DFT results

Q: What does the study of adsorption in BEEF-vdW (on RPBE's structures) give for a Co<sub>3</sub>AlSi<sub>5</sub>(11-2) slab (space group #15)?
A: The BEEF-vdW ensemble uncertainty in the H adsorption energy is 0.07 eV, the BEEF-vdW ensemble uncertainty in the S adsorption energy is 0.11 eV and the BEEF-vdW ensemble standard deviation of E<sub>ads</sub>(H) − E<sub>ads</sub>(S) is 0.13 eV.

Task: estimate the the study of adsorption in BEEF-vdW (on RPBE's structures) result for a La<sub>7</sub>Ni<sub>3</sub>(10-10) slab (space group #186).
Answer: BEEF-vdW ensemble uncertainty in the H adsorption energy 0.11 eV, σ(E<sub>ads</sub>) of CO from the BEEF-vdW ensemble 0.39 eV and BEEF-vdW ensemble uncertainty in the adsorption energy difference between H and CO 0.29 eV

Q: What does the study of adsorption in BEEF-vdW (on RPBE's structures) give for a hexagonal vanadium diboride(10-11) slab?
A: The BEEF-vdW ensemble uncertainty in the H adsorption energy is 0.06 eV.

Task: estimate the the study of adsorption in BEEF-vdW (on RPBE's structures) result for a HfTaB<sub>3</sub>(131) slab (space group #63).
Answer: BEEF-vdW ensemble uncertainty in the H adsorption energy 0.07 eV

Task: estimate the the study of adsorption in BEEF-vdW (on RPBE's structures) result for an IrSn<sub>2</sub>(111) slab (space group #225).
Answer: BEEF-vdW ensemble uncertainty in the H adsorption energy 0.11 eV, σ(E<sub>ads</sub>) of CO from the BEEF-vdW ensemble 0.22 eV and BEEF-vdW ensemble uncertainty in the adsorption energy difference between H and CO 0.16 eV

Task: estimate the the study of adsorption in BEEF-vdW (on RPBE's structures) result for an Y<sub>2</sub>Al<sub>3</sub>Si<sub>4</sub>(101) slab (space group #64) (slab: large).
Answer: BEEF-vdW ensemble uncertainty in the H adsorption energy 0.09 eV, BEEF-vdW ensemble uncertainty in the S adsorption energy 0.17 eV and BEEF-vdW ensemble standard deviation of E<sub>ads</sub>(H) − E<sub>ads</sub>(S) 0.15 eV

Task: estimate the the study of adsorption in BEEF-vdW (on RPBE's structures) result for a triclinic copper(II) tungstate(001) slab.
Answer: BEEF-vdW ensemble uncertainty in the H adsorption energy 0.21 eV, BEEF-vdW ensemble uncertainty in the Cl adsorption energy 0.21 eV and BEEF-vdW ensemble standard deviation of E<sub>ads</sub>(H) − E<sub>ads</sub>(Cl) 0.38 eV

Task: estimate the the study of adsorption in BEEF-vdW (on RPBE's structures) result for an A15 Zr<sub>3</sub>Sn(100) slab.
Answer: BEEF-vdW ensemble uncertainty in the H adsorption energy 0.08 eV

Q: What does the study of adsorption in BEEF-vdW (on RPBE's structures) give for a Zr<sub>2</sub>TiN(001) slab (space group #71)?
A: The BEEF-vdW ensemble uncertainty in the H adsorption energy is 0.13 eV.

Q: What does the study of adsorption in BEEF-vdW (on RPBE's structures) give for a MgNiSi<sub>2</sub>(001) slab (space group #11) (slab: large)?
A: The BEEF-vdW ensemble uncertainty in the H adsorption energy is 0.05 eV.

Q: What does the study of adsorption in BEEF-vdW (on RPBE's structures) give for the (101) surface of V4C (space group I41/amd)?
A: The BEEF-vdW ensemble uncertainty in the H adsorption energy is 0.08 eV.

Q: What does the study of adsorption in BEEF-vdW (on RPBE's structures) give for a LiPd(10-11) slab (space group #187)?
A: The BEEF-vdW ensemble uncertainty in the H adsorption energy is 0.09 eV, the BEEF-vdW ensemble uncertainty in the S adsorption energy is 0.17 eV and the BEEF-vdW ensemble standard deviation of E<sub>ads</sub>(H) − E<sub>ads</sub>(S) is 0.14 eV.

Task: estimate the the study of adsorption in BEEF-vdW (on RPBE's structures) result for the (110) surface of NbGaGe (space group Fdd2) (slab: large).
Answer: BEEF-vdW ensemble uncertainty in the H adsorption energy 0.07 eV

Task: estimate the the study of adsorption in BEEF-vdW (on RPBE's structures) result for a Ti<sub>4</sub>VSi<sub>3</sub>(0001) slab (space group #162) (slab: large).
Answer: BEEF-vdW ensemble uncertainty in the H adsorption energy 0.09 eV, σ(E<sub>ads</sub>) of OH from the BEEF-vdW ensemble 0.29 eV and BEEF-vdW ensemble uncertainty in the adsorption energy difference between H and OH 0.22 eV

Task: estimate the the study of adsorption in BEEF-vdW (on RPBE's structures) result for the (201) surface of Th2Au2Sn (space group P4/mbm).
Answer: BEEF-vdW ensemble uncertainty in the H adsorption energy 0.13 eV, σ(E<sub>ads</sub>) of CO from the BEEF-vdW ensemble 0.28 eV and BEEF-vdW ensemble uncertainty in the adsorption energy difference between H and CO 0.18 eV

Q: What does the study of adsorption in BEEF-vdW (on RPBE's structures) give for an AgCuSnTe<sub>3</sub>(001) slab (space group #11)?
A: The BEEF-vdW ensemble uncertainty in the H adsorption energy is 0.22 eV.

Q: What does the study of adsorption in BEEF-vdW (on RPBE's structures) give for the (311) surface of C15 HfW2 (space group Fd-3m)?
A: The BEEF-vdW ensemble uncertainty in the H adsorption energy is 0.09 eV.

Q: What does the study of adsorption in BEEF-vdW (on RPBE's structures) give for a parkerite-type Rh<sub>3</sub>Bi<sub>2</sub>S<sub>2</sub>(001) slab?
A: The BEEF-vdW ensemble uncertainty in the H adsorption energy is 0.12 eV, the BEEF-vdW ensemble uncertainty in the S adsorption energy is 0.25 eV and the BEEF-vdW ensemble standard deviation of E<sub>ads</sub>(H) − E<sub>ads</sub>(S) is 0.24 eV.

Q: What does the study of adsorption in BEEF-vdW (on RPBE's structures) give for a V<sub>2</sub>Mn<sub>3</sub>Ga(11-20) slab (space group #164) (slab: large)?
A: The BEEF-vdW ensemble uncertainty in the H adsorption energy is 0.06 eV.

Q: What does the study of adsorption in BEEF-vdW (on RPBE's structures) give for an A15 Nb<sub>3</sub>Te(110) slab?
A: The BEEF-vdW ensemble uncertainty in the H adsorption energy is 0.06 eV, the σ(E<sub>ads</sub>) of OH from the BEEF-vdW ensemble is 0.20 eV and the BEEF-vdW ensemble uncertainty in the adsorption energy difference between H and OH is 0.14 eV.

Task: estimate the the study of adsorption in BEEF-vdW (on RPBE's structures) result for a Ti<sub>8</sub>N<sub>5</sub>(001) slab (space group #115).
Answer: BEEF-vdW ensemble uncertainty in the H adsorption energy 0.09 eV

Task: estimate the the study of adsorption in BEEF-vdW (on RPBE's structures) result for a La<sub>2</sub>Al<sub>3</sub>Si(111) slab (space group #25).
Answer: BEEF-vdW ensemble uncertainty in the H adsorption energy 0.12 eV, BEEF-vdW ensemble uncertainty in the S adsorption energy 0.23 eV and BEEF-vdW ensemble standard deviation of E<sub>ads</sub>(H) − E<sub>ads</sub>(S) 0.16 eV

Q: What does the study of adsorption in BEEF-vdW (on RPBE's structures) give for a Ca<sub>2</sub>Mn<sub>2</sub>C<sub>2</sub>N(001) slab (space group #12)?
A: The BEEF-vdW ensemble uncertainty in the H adsorption energy is 0.14 eV, the BEEF-vdW ensemble uncertainty in the N adsorption energy is 0.16 eV and the BEEF-vdW ensemble standard deviation of E<sub>ads</sub>(H) − E<sub>ads</sub>(N) is 0.22 eV.

Task: estimate the the study of adsorption in BEEF-vdW (on RPBE's structures) result for a MnNi<sub>7</sub>(111) slab (space group #225).
Answer: BEEF-vdW ensemble uncertainty in the H adsorption energy 0.08 eV, BEEF-vdW ensemble uncertainty in the S adsorption energy 0.14 eV and BEEF-vdW ensemble standard deviation of E<sub>ads</sub>(H) − E<sub>ads</sub>(S) 0.10 eV

Q: What does the study of adsorption in BEEF-vdW (on RPBE's structures) give for a Ti<sub>2</sub>CBi(0001) slab (space group #194)?
A: The BEEF-vdW ensemble uncertainty in the H adsorption energy is 0.13 eV, the σ(E<sub>ads</sub>) of OH from the BEEF-vdW ensemble is 0.36 eV and the BEEF-vdW ensemble uncertainty in the adsorption energy difference between H and OH is 0.27 eV.

Q: What does the study of adsorption in BEEF-vdW (on RPBE's structures) give for the (10-10) surface of Zr5Sn3B (space group P63/mcm)?
A: The BEEF-vdW ensemble uncertainty in the H adsorption energy is 0.08 eV, the σ(E<sub>ads</sub>) of OH from the BEEF-vdW ensemble is 0.30 eV and the BEEF-vdW ensemble uncertainty in the adsorption energy difference between H and OH is 0.24 eV.

Q: What does the study of adsorption in BEEF-vdW (on RPBE's structures) give for the (100) surface of TaIr (space group Pmma)?
A: The BEEF-vdW ensemble uncertainty in the H adsorption energy is 0.10 eV.

Task: estimate the the study of adsorption in BEEF-vdW (on RPBE's structures) result for a HoFeSi<sub>3</sub>(112) slab (space group #107).
Answer: BEEF-vdW ensemble uncertainty in the H adsorption energy 0.08 eV, σ(E<sub>ads</sub>) of CH<sub>3</sub> from the BEEF-vdW ensemble 0.13 eV and BEEF-vdW ensemble uncertainty in the adsorption energy difference between H and CH<sub>3</sub> 0.07 eV

Q: What does the study of adsorption in BEEF-vdW (on RPBE's structures) give for a Ca<sub>3</sub>Ni<sub>2</sub>As<sub>3</sub>(010) slab (space group #63)?
A: The BEEF-vdW ensemble uncertainty in the H adsorption energy is 0.08 eV, the BEEF-vdW ensemble uncertainty in the S adsorption energy is 0.16 eV and the BEEF-vdW ensemble standard deviation of E<sub>ads</sub>(H) − E<sub>ads</sub>(S) is 0.15 eV.

Task: estimate the the study of adsorption in BEEF-vdW (on RPBE's structures) result for a Ti<sub>8</sub>C<sub>4</sub>N(0001) slab (space group #166) (slab: large).
Answer: BEEF-vdW ensemble uncertainty in the H adsorption energy 0.09 eV

Q: What does the study of adsorption in BEEF-vdW (on RPBE's structures) give for a Ti<sub>3</sub>WC<sub>4</sub>(01-18) slab (space group #166)?
A: The BEEF-vdW ensemble uncertainty in the H adsorption energy is 0.12 eV, the σ(E<sub>ads</sub>) of OH from the BEEF-vdW ensemble is 0.33 eV and the BEEF-vdW ensemble uncertainty in the adsorption energy difference between H and OH is 0.40 eV.

Task: estimate the the study of adsorption in BEEF-vdW (on RPBE's structures) result for the (100) surface of Li2Ag4In3 (space group C2/m).
Answer: BEEF-vdW ensemble uncertainty in the H adsorption energy 0.13 eV, BEEF-vdW ensemble uncertainty in the Cl adsorption energy 0.19 eV and BEEF-vdW ensemble standard deviation of E<sub>ads</sub>(H) − E<sub>ads</sub>(Cl) 0.13 eV